Simulation summary

Bi2 Ca1 O6 Sn1 (R3, no. 146), Sn-site Ga, 1 out of 4
functional: TM
remark: doubtful: it includes the strain energy of another functional's geometry
energy of substitution: 1.44 eV

Al1 Ga4 In1 Sb6 (Pm, no. 6), neutral Ga vacancy (site 3 of 4), supercell size: 24 atoms, reference: pure elements
functional: optPBE-vdW
remark: doubtful: it includes the strain energy of another functional's geometry
E_form: 1.61 eV

Pb8Te, (001) film, about 10 Å thick, with Ge for the outermost Pb
functional: GGA-PBEsol
average nearest-neighbor distance ⟨d_NN⟩: 2.844 Å
distance between the outermost atomic planes: 9.023 Å
nearest-neighbor distance between a substituted site and the rest of the film: 2.777 Å

Ag1 Cu1 O2 (P2₁/c, no. 14)
functional: r²SCAN
shortest interatomic distance: 1.853 Å

Mn2 Ni1 O9 Sr3 (P3̄m1, no. 164)
functional: GGA-PBEsol
atomic volume: 10.8 Å3/atom

Ba1 Cu1 Ga2(001) surface (Cmcm, no. 63), 7.1 Å thick layer
functional: GGA-PBEsol
E_surf: 0.96 J m-2

Al4 Co2 Pt1 Ru1(112̄0) surface (R3̄m, no. 166), 8.3 Å thick layer
functional: HSE06
calculated band gap: 0.00 eV

Pb2CdSSe2 (Imm2), (100) surface, 10.3 Å film
functional: r²SCAN
E_surf: 0.57 J m-2